First-principles data

According to PBEsol, Se substituting for Sb in Ga4NP2Sb (#25) (1 in 4) has a density of states within about 0.4 eV of the Fermi energy of 0.141 states/eV per atom.

At the HSE06 level, Sc4Co5RhSn4 (Pm) shows a density of states within about 0.4 eV of the Fermi energy of 0.401 states/eV per atom and a mixing enthalpy with respect to R3m Sc2Rh3Sn2 and R3m Sc2Co3Sn2 of 10.56 meV/atom.

According to r2SCAN, In substituting for Sc in ScZrTe (P4/nmm) (1 in 8) has a density of states within about 0.4 eV of the Fermi energy of 0.751 states/eV per atom.

At the BLYP level, Sr substituting for Y in LaYOs4 (#216) (1 in 4) shows a density of states within about 0.4 eV of the Fermi energy of 1.112 states/eV per atom.

At the HSE12s level, Mn2FePtNiPd7 (#8) shows a density of states within about 0.4 eV of the Fermi energy of 0.329 states/eV per atom, a DOS spin polarization near E_F of -28.95 % and a highest spin moment of any atom of 4.511 μ_B.

At the r2SCAN level, LaY3Ni8 (Cm) shows a density of states within about 0.4 eV of the Fermi energy of 0.633 states/eV per atom.

According to r²SCAN+SOC, a neutral Rh-on-In antisite in Ir3RhIn4 (#139) (32-atom cell) has a density of states within about 0.4 eV of the Fermi energy of 0.499 states/eV per atom.

According to r2SCAN, CaZrN2 (#74) has a density of states within about 0.4 eV of the Fermi energy of 0.092 states/eV per atom.

At the r2SCAN level, Pt substituting for Nb in rock-salt NbC (Fm-3m) (1 in 27) shows a density of states within about 0.4 eV of the Fermi energy of 0.385 states/eV per atom.

According to r²SCAN+rVV10, Ge substituting for Al in Rh3Al (I4/mmm) (1 in 8) has a density of states within about 0.4 eV of the Fermi energy of 0.821 states/eV per atom.

At the PBEsol level, a neutral Si-on-Ni antisite (next to 8 Ni and 2 Si) in YNi11Si (C2/m) (26-atom cell) shows a density of states within about 0.4 eV of the Fermi energy of 1.343 states/eV per atom and a highest spin moment of any atom of 0.000 μ_B.

At the HISS level, a neutral Cu-on-Al antisite in ZrCuAl2 (#12) (36-atom cell) shows a density of states within about 0.4 eV of the Fermi energy of 0.280 states/eV per atom.

According to BEEF-vdW, a neutral Al-on-Y antisite (next to 1 Al and 7 Zn) in Y6Zn5Al (#65) (36-atom cell) has a density of states within about 0.4 eV of the Fermi energy of 0.786 states/eV per atom.

At the optB88-vdW level, neutral H in an interstitial position in LuCo3B2 (#191) (36-atom cell) shows a density of states within about 0.4 eV of the Fermi energy of 0.563 states/eV per atom.

At the PBEsol level, Sr2Ir2InSi (#99) shows a density of states within about 0.4 eV of the Fermi energy of 0.472 states/eV per atom.

According to PBEsol, Ge substituting for Sb (site 3 of 3) in ordered Ga0.8Al0.2Sb (#22) (1 in 15) has a density of states within about 0.4 eV of the Fermi energy of 0.391 states/eV per atom.

At the LDA level, fcc Fe (Fm-3m) (remark: doubtful) shows a density of states within about 0.4 eV of the Fermi energy of 1.577 states/eV per atom and a highest spin moment of any atom of 0.000 μ_B. As measured, it has an ordered moment of 0.7 μB (fcc, for Fe, metastable fcc phase).

According to r²SCAN-L, Li substituting for Mg in CaMg2Au2 (#139) (1 in 10) has a density of states within about 0.4 eV of the Fermi energy of 0.429 states/eV per atom.

At the r2SCAN level, a neutral Ti-on-Ir antisite in Ti3Ir2Ge3 (P-62m) (24-atom cell) (remark: doubtful: the average over energy may be far from the value at the Fermi level itself, and can even change the other way) shows a density of states within about 0.4 eV of the Fermi energy of 0.636 states/eV per atom.

At the r2SCAN level, a neutral Ge vacancy in SnCo3Ge2 (P6/mmm) (36-atom cell) shows a density of states within about 0.4 eV of the Fermi energy of 0.657 states/eV per atom.

According to r2SCAN, a neutral Ge-on-Sn antisite (site 1 of 6) in Sn3Ge3Si (#1) (42-atom cell) (remark: doubtful) has a density of states within about 0.4 eV of the Fermi energy of 0.069 states/eV per atom.

According to BEEF-vdW, Pd6AuSb2 (#12) has a density of states within about 0.4 eV of the Fermi energy of 0.452 states/eV per atom.

According to r2SCAN, Zr substituting for Ta in TaVPd6 (#123) (1 in 4) has a density of states within about 0.4 eV of the Fermi energy of 0.368 states/eV per atom, a net magnetic moment of the simulation cell (spin only) of 8.116 μ_B and a highest spin moment of any atom of 2.155 μ_B.

According to LDA, S substituting for O in K2NbRuO6 (#225) (1 in 24) has a density of states within about 0.4 eV of the Fermi energy of 0.475 states/eV per atom.